Computed values

At the r2SCAN meta-GGA level, an O atom (bonded to 1 In, 2 Ga and 1 Zn; 3.64 Å from the defect) at interstitial H (charge -1; as a hydroxyl; nearest metals Ga at 2.5 Å, In at 2.7 Å, In at 2.9 Å, In at 2.9 Å and Zn at 3.0 Å) in non-crystalline InGaZnO4 (remark: such values missed their lab check; a learned potential made the glass; it may ionize in a larger cell; metals trap two of the electrons, and in HSE06 such forms are almost never as stable as charge +1; includes a lasting rearrangement of the glass) shows a C_Q(¹⁷O) of 3.52 MHz and a η (EFG) of 0.34. At the HSE06 on r²SCAN geometries level, an O atom (neighbours Ga at 1.88 Å (which has 3 O), In at 2.10 Å (5 O), In at 2.14 Å (5 O); 2.59 Å from the defect) at an O vacancy holding one H (charge -1; as H on metal; the missing O was bonded to 3 In; nearest metals Ga at 1.6 Å, In at 2.1 Å, In at 2.1 Å, In at 2.2 Å and In at 3.9 Å) in amorphous In-Ga-Zn oxide (In:Ga:Zn = 10:1:1) (remark: such values missed their lab check; a learned potential made the glass; it may ionize in a larger cell; metals trap two of the electrons, and in HSE06 such forms are almost never as stable as charge +1) shows a C_Q(¹⁷O) of 4.89 MHz and a η (EFG) of 0.80. At the r²SCAN with semicore states level, an O atom (bonded to 2 In and 2 Zn at 1.97 to 2.18 Å) (the higher in coupling of 2 such) in amorphous In-Zn mixed oxide with a molar In-to-Zn ratio of 1:3 (defect-free, quenched sample 3) (remark: such values missed their lab check; a learned potential made the glass) shows a C_Q(¹⁷O) of 3.18 MHz. At the LAK on r²SCAN geometries level, an O atom (bonded to 3 In and 1 Ga; 3.20 Å from the defect) at interstitial H (charge -1; as a hydroxyl; nearest metals In at 2.7 Å, In at 2.7 Å, Ga at 2.9 Å, In at 3.0 Å and In at 3.0 Å) in amorphous In-Ga mixed oxide with a molar In-to-Ga ratio of 1:1 (remark: such values missed their lab check; a learned potential made the glass; metals trap two of the electrons, and in HSE06 such forms are almost never as stable as charge +1) shows a C_Q(¹⁷O) of 2.91 MHz. At the LAK on r²SCAN geometries level, an O atom (bonded to 2 In and 1 Zn at 1.95 to 2.18 Å) in amorphous multicomponent oxide with In, Ga and Zn cations in a mole ratio of 5:1:6 (defect-free, quenched sample 1) (remark: such values missed their lab check; a learned potential made the glass) shows a C_Q(¹⁷O) of 4.99 MHz. At the LAK on r²SCAN geometries level, an O atom (bonded to 4 Zn; 3.29 Å from the defect) at an O vacancy holding one H (charge -1; as H on metal; the missing O was bonded to 2 Ga and 2 Zn; nearest metals Zn at 1.9 Å, Ga at 2.1 Å, Ga at 2.1 Å, Zn at 2.2 Å and Zn at 3.2 Å) in amorphous Ga-Zn mixed oxide with a molar Ga-to-Zn ratio of 1:1 (remark: such values missed their lab check; a learned potential made the glass; metals trap two of the electrons, and in HSE06 such forms are almost never as stable as charge +1) shows a C_Q(¹⁷O) of -1.46 MHz. At the LAK on r²SCAN geometries level, an O atom (bonded to 1 In and 2 Ga at 1.90 to 2.10 Å) in amorphous multicomponent oxide with In, Ga and Zn cations in a mole ratio of 2:3:1 (defect-free, quenched sample 2) (remark: such values missed their lab check; a learned potential made the glass) shows a C_Q(¹⁷O) of 3.48 MHz. According to HSE06 on r²SCAN geometries, an O atom (bonded to 1 In, 1 Ga and 1 Zn; 3.59 Å from the defect) at interstitial H (charge +1; as a hydroxyl; nearest metals Zn at 2.4 Å, In at 2.7 Å, In at 2.7 Å, In at 2.7 Å and Ga at 3.4 Å) in amorphous multicomponent oxide with In, Ga and Zn cations in a mole ratio of 3:1:2 (remark: such values missed their lab check; a learned potential made the glass) has a C_Q(¹⁷O) of 5.33 MHz. According to LAK on r²SCAN geometries, an O atom (bonded to 1 In, 1 Ga and 2 Zn; 3.95 Å from the defect) at an O vacancy holding two H (charge +2; as one H on metal and a hydroxyl; the missing O was bonded to 2 In and 1 Zn; nearest metals In at 2.0 Å, In at 2.1 Å, Zn at 2.3 Å, In at 3.2 Å and Zn at 3.3 Å) in amorphous multicomponent oxide with In, Ga and Zn cations in a mole ratio of 5:1:3 (remark: such values missed their lab check; a learned potential made the glass) has a C_Q(¹⁷O) of -2.53 MHz. At the HSE06 on r²SCAN geometries level, an O atom (bonded to 2 Ga and 1 Zn; 2.62 Å from the defect) at an O vacancy holding one H (charge -1; as H on metal; the missing O was bonded to 2 Ga and 1 Zn; nearest metals Zn at 1.2 Å, Ga at 1.8 Å, Ga at 2.2 Å, Zn at 3.1 Å and Zn at 3.6 Å) in amorphous multicomponent oxide with In, Ga and Zn cations in a mole ratio of 1:3:2 (remark: such values missed their lab check; a learned potential made the glass; metals trap two of the electrons, and in HSE06 such forms are almost never as stable as charge +1; includes a lasting rearrangement of the glass) shows a C_Q(¹⁷O) of 3.23 MHz.